{"formula": "Ca2MgPAs", "sg": "Cmc2_1, No. 36", "xc": "DFT-HSE06", "remark": "doubtful: it includes the strain energy of another functional's geometry", "formation enthalpy [eV atom⁻¹]": -1.18}
{"formula": "SrCaCo4GaB3", "sg": "C2, No. 5", "xc": "MACE-MPA-0 (machine-learned potential)", "formation enthalpy [eV atom⁻¹]": -0.20}
{"formula": "BaSr2Mg2In2", "sg": "R-3m", "xc": "DFT-PBEsol", "formation enthalpy [eV atom⁻¹]": -0.28}
{"formula": "Y3As2PO12", "sg": "C222, No. 21", "xc": "DFT-r2SCAN", "formation enthalpy [eV atom⁻¹]": -2.63}
{"formula": "Ir6Al2B", "sg": "Fm-3m, No. 225", "xc": "DFT-r2SCAN", "formation enthalpy [eV atom⁻¹]": -0.44}
{"formula": "InGaAl4Sb6", "sg": "Cm, No. 8", "xc": "DFT-HSE06", "formation enthalpy [eV atom⁻¹]": -0.26}
{"formula": "MnFe4Co2", "sg": "R3m, No. 160", "xc": "r²SCAN+rVV10", "remark": "doubtful: it includes the strain energy of another functional's geometry", "formation enthalpy [eV atom⁻¹]": 0.09}
{"formula": "CaOBr", "sg": "C2/m", "case": "sheet, 1 layer", "xc": "rVV10", "formation enthalpy [eV atom⁻¹]": -2.22}
{"formula": "VIr3", "sg": "P6_3/mmc, No. 194", "xc": "AM05", "formation enthalpy [eV atom⁻¹]": -0.51}
{"formula": "NbGeTe4", "sg": "Cmc2_1, No. 36", "case": "sheet, 1 layer", "xc": "rVV10", "formation enthalpy [eV atom⁻¹]": -0.09}
{"formula": "Cd2TaNbO7", "sg": "Cm, No. 8", "xc": "DFT (LDA)", "remark": "doubtful: it includes the strain energy of another functional's geometry", "formation enthalpy [eV atom⁻¹]": -2.38}
{"formula": "Be2Zn2Te3S", "sg": "Cm, No. 8", "xc": "BEEF-vdW", "formation enthalpy [eV atom⁻¹]": -0.42}